DFT results

Crystal	Method	Remark	log10 of the desorption rate constant in s⁻¹ at 200 °C	log10 of the desorption rate constant in s⁻¹ at 300 °C	log10 of the desorption rate constant in s⁻¹ at 400 °C
CH₃CH(CH₃)NH₂(ads) on Al-terminated CuAl₂(001), θ phase	detailed balance with unit sticking on optB88-vdW//rev-vdW-DF2	the same calculation in rev-vdW-DF2 missed its lab check on binding energies	4.8	6.9	8.3
CH₃NCNCH₃ adsorbed on the (111) facet of CoSi₂ with Si as the terminating layer	detailed balance with unit sticking on rev-vdW-DF2	this method missed its lab check on binding energies	-6.4	-2.0	1.0
MoF₅ adsorbed on the Mo(111) surface	detailed balance with unit sticking on optB88-vdW//rev-vdW-DF2	the same calculation in rev-vdW-DF2 missed its lab check on binding energies; some starts fell apart, so it may be short-lived	-33.5	-24.4	-18.0
CH₃CH(CH₃)CH₃ adsorbed on the Ru(101̄5) surface	detailed balance with unit sticking on r²SCAN+rVV10//rev-vdW-DF2	the same calculation in rev-vdW-DF2 missed its lab check on binding energies	5.5	7.3	8.6
cyclo[C(CHCH₃)CHCHCHCH] adsorbate on Ni-terminated Ni₂Si(100) in the δ phase (setting with b < a < c)	detailed balance with unit sticking on optB88-vdW//rev-vdW-DF2	the same calculation in rev-vdW-DF2 missed its lab check on binding energies	-8.4	-3.7	-0.4
NH3 adsorbed on W(110)	detailed balance with unit sticking on r²SCAN+rVV10//rev-vdW-DF2	the same calculation in rev-vdW-DF2 missed its lab check on binding energies	2.2	4.4	6.0
CH3CCH adsorbed on Rh(211)	detailed balance with unit sticking on rev-vdW-DF2	this method missed its lab check on binding energies	-14.9	-9.2	-5.3
MoO₂ adsorbed on tetragonal MoSi₂(110) with mixed Mo/Si termination	detailed balance with unit sticking on rev-vdW-DF2	this method missed its lab check on binding energies	-39.6	-29.6	-22.5
cyclo[CH2CH2CH2CH2CH2] adsorbed on Si-terminated ZrSi2(021) (axes c < a < b)	detailed balance with unit sticking on optB88-vdW//rev-vdW-DF2	the same calculation in rev-vdW-DF2 missed its lab check on binding energies	11.0	11.8	12.3
Al/Ir-terminated IrAl(110) with adsorbed Al(C₂H₅)₂F	detailed balance with unit sticking on r²SCAN+rVV10//rev-vdW-DF2	the same calculation in rev-vdW-DF2 missed its lab check on binding energies	-7.9	-3.1	0.2
PtCl₂* on Si-terminated PtSi(011) (setting with b < a < c)	detailed balance with unit sticking on r²SCAN+rVV10//rev-vdW-DF2	the same calculation in rev-vdW-DF2 missed its lab check on binding energies	-34.4	-25.6	-19.5
atomic Cl on Ni(111)	detailed balance with unit sticking on optB88-vdW//rev-vdW-DF2	the same calculation in rev-vdW-DF2 missed its lab check on binding energies	-23.4	-16.8	-12.2
Al(C₂H₅)Br₂ adsorbed on the (110) facet of Al₃Ta with Al as the terminating layer	detailed balance with unit sticking on rev-vdW-DF2	this method missed its lab check on binding energies	-4.4	-0.6	2.0
MoO2 adsorbed on Mo/N-terminated β-Mo2N(001)	detailed balance with unit sticking on r²SCAN+rVV10//rev-vdW-DF2	the same calculation in rev-vdW-DF2 missed its lab check on binding energies	-50.3	-38.3	-29.9
SiF3I adsorbed on Ni/Si-terminated NiSi(111)	detailed balance with unit sticking on optB88-vdW//rev-vdW-DF2	the same calculation in rev-vdW-DF2 missed its lab check on binding energies	11.7	12.4	12.8
HN(CH3)2 adsorbed on Si/Ti-terminated C54-TiSi2(131) (axes a < b < c)	detailed balance with unit sticking on r²SCAN+rVV10//rev-vdW-DF2	the same calculation in rev-vdW-DF2 missed its lab check on binding energies	-1.6	1.5	3.7
SiH3N(CH3)2 adsorbed on Si-terminated NiSi2(111)	detailed balance with unit sticking on r²SCAN+rVV10//rev-vdW-DF2	the same calculation in rev-vdW-DF2 missed its lab check on binding energies	7.8	9.5	10.7
BH₂N(C(CH₃)(NCH₃))(CH₃) on a (111)-oriented Cu surface	detailed balance with unit sticking on optB88-vdW//rev-vdW-DF2	the same calculation in rev-vdW-DF2 missed its lab check on binding energies	6.8	8.9	10.4
atomic F on Ir(211)	detailed balance with unit sticking on optB88-vdW//rev-vdW-DF2	the same calculation in rev-vdW-DF2 missed its lab check on binding energies	-29.9	-22.2	-16.8
Al(N(CH₃)₂)(C₂H₅)₂ adsorbed at the Al/Sc-terminated (111) face of Al₃Sc	detailed balance with unit sticking on optB88-vdW//rev-vdW-DF2	the same calculation in rev-vdW-DF2 missed its lab check on binding energies	-0.4	3.1	5.5
Al(N(CH₃)₂)Br₂* on Al-terminated γ-TiAl(110)	detailed balance with unit sticking on RPBE//rev-vdW-DF2	the same calculation in rev-vdW-DF2 missed its lab check on binding energies	4.9	7.2	8.8
cyclo-[CH₂CH₂CH₂CH₂CHCH] on Al-terminated Al₃Ti(110)	detailed balance with unit sticking on rev-vdW-DF2	this method missed its lab check on binding energies	10.4	11.3	12.0
CH3CH(CH3)OH adsorbed on Co(0001)	detailed balance with unit sticking on optB88-vdW//rev-vdW-DF2	the same calculation in rev-vdW-DF2 missed its lab check on binding energies	8.8	10.1	10.9
W(CO)₆ adsorbed on Si-terminated t-WSi₂(112)	detailed balance with unit sticking on optB88-vdW//rev-vdW-DF2	the same calculation in rev-vdW-DF2 missed its lab check on binding energies	9.8	11.3	12.3